Calculated properties

| compound | symmetry | method | remark | hole mass (harmonic mean over directions) [m_e] |
|---|---|---|---|---|
| BaSrRhH5 | Imm2 | DFT-PBEsol | doubtful | 1.160 |